compound; symmetry; case; theory; remark; result; experiment
(101̄0)-oriented PbS surface; #186; film thickness 14.2 Å; DFT (r2SCAN); doubtful: it includes the strain energy of another functional's geometry; surface energy 0.35 J/m2; -
Hf₆O; #163; C_O defect, 1-in-6 replacement; DFT (r2SCAN); doubtful; substitution energy 3.86 eV; -
OsO₂; #136; -; DFT (PBEsol); -; formation energy -0.97 eV/atom; formation enthalpy = -70.4 kcal/mol (298 K)
(001)-oriented body-centered tetragonal In surface; -; film thickness 9.1 Å; PET-MAD-S 1.6 (machine-learned potential); -; surface energy 0.44 J/m2; In (I4/mmm): mean surface energy = 0.63 J/m² (generally measured just below melting point)
(100)-oriented TiMn₂Sn surface; #40; film thickness 8.8 Å; MACE-MPA-0 (machine-learned potential); -; surface energy 1.27 J/m2; -
Na3Bi; -; (10-10) film, about 9 Å thick; PBEsol+D3(BJ); -; work function 3.11 eV; -
Pd₄SeS₇; #146; -; PET-OMAD-S (machine-learned potential); -; bulk modulus 102 GPa; -
(101)-oriented RbFe₂As₂ surface; #139; film thickness 3.6 Å; DFT (PBEsol); -; work function 4.23 eV; -
InAlO₃; #12; -; DFT (PBEsol); -; mean electron effective mass 0.25 m_e; -
CaLaCu₄Ge₄; #12; -; PET-OMAD-S (machine-learned potential); -; bulk modulus 88 GPa; -
AlAg₃; #221; -; DFT (PBEsol); -; "Drude plasma energy (mean over directions) 8.421 eV; resistivity times mean free path, ρλ (mean over directions) 8.634 10⁻¹⁶ Ω m²"; -
SnSi3; P21/m; -; DFT (r2SCAN); -; "lattice constant a 6.666 Å; lattice constant b 3.952 Å; lattice constant c 7.053 Å"; -
(100)-oriented SiC surface; #12; film thickness 10.0 Å; hybrid DFT (HSE06); -; calculated band gap 1.56 eV; bulk SiC (phase not stated): band gap = 2.3 eV (298 K, one of two polymorphs)
(110)-oriented vacancy-ordered double perovskite Cs₂PbCl₆ surface; #225; film thickness 7.7 Å; HSE06@PBE; -; electron affinity 5.54 eV; -
Co₂AgCu; #1; -; DFT-LDA; -; "density of states within about 0.4 eV of the Fermi level 1.044 states/eV per atom; spin polarisation near the Fermi level -62.74 %; largest spin moment on one atom 1.527 μB"; -
(111)-oriented AuBi₂ surface; #225; film thickness 8.2 Å; DFT (PBE); -; density of states within about 0.2 eV of the Fermi level 0.454 states/eV per atom; -
Be₂TeSe; #8; -; DFT-LDA; -; energy of mixing from BeSe and BeTe in the F-43m structure 27.58 meV/atom; -
Mn₃Pt; #194; -; DFT (PBEsol); -; density of states at the Fermi level 0.485 states/eV per atom; -
PtPdTe₂Se₂; #6; atomically thin sheet, number of layers: 1; PBE+D3(BJ); -; "mean distance to the nearest neighbour 2.588 Å; height between the outermost atoms 2.739 Å; lattice constant a 3.833 Å; lattice constant b 6.638 Å"; -
TiTa₂Nb₂N₅; #139; Vac_N⁰ defect (next to 2 Ta and 4 Ti), 50-atom cell, chemical potentials of the pure elements; PET-OMAD-S (machine-learned potential); -; formation energy 2.61 eV; -
WSTe; P-6m2; -; PBE+D3(BJ); -; "lattice constant a 3.312 Å; lattice constant c 12.97 Å"; -
Ge5Si7; P3m1; neutral Ge vacancy (site 4 of 5), 36-atom cell; DFT (PBE); doubtful; "net spin moment of the cell 0.230 μB; largest spin moment on one atom 0.044 μB"; -
CdSiP₂; #160; -; DFT (PBEsol); -; formation energy 0.00 eV/atom; CdSiP2 (I-42d): formation enthalpy = -108.8 kJ/mol
NaMg₄Sc; #216; Cᵢ⁰ defect, 24-atom cell, chemical potentials of the pure elements; PET-MAD-S 1.6 (machine-learned potential); -; formation energy 0.74 eV; -
(010)-oriented TiW₂ surface; #65; film thickness 6.7 Å; rev-vdW-DF2; -; density of states within about 0.2 eV of the Fermi level 1.155 states/eV per atom; -
(010)-oriented In₂AsSb surface; #8; film thickness 11.4 Å; DFT (PBEsol); -; work function 4.36 eV; -
(110)-oriented α-CsCl surface; -; film thickness 17.3 Å; DFT (PBEsol); -; surface energy 0.17 J/m2; -
L12 YIn₃; -; Vac_In⁰ defect, supercell size: 32 atoms; DFT (r2SCAN); -; "mean outward shift of the defect site's first shell of neighbours -0.049 Å; largest shift of a host atom 0.095 Å"; -
W₂MoSi₆; #21; Hᵢ⁰ defect, 36-atom cell, chemical potentials of the pure elements; DFT (PBE); -; formation energy 2.11 eV; -
NbMoReS₆; #8; atomically thin sheet, number of layers: 2; r²SCAN+D3(BJ)-ATM; -; mean electron effective mass 0.67 m_e; -
Ga₃AlInAsSb₄; #8; -; DFT (r2SCAN); -; "hole mass (harmonic mean over directions) 0.087 m_e; energy of mixing from Ga3Al2AsSb4 and Ga3In2AsSb4 in the Cm structure 0.996 meV/atom"; -
(100)-oriented IrCoGe₂ surface; #4; film thickness 4.7 Å; DFT (PBEsol); -; "mean distance to the nearest neighbour 2.394 Å; distance between the film's outermost nuclei 3.044 Å; shortest distance between two atoms 2.350 Å"; -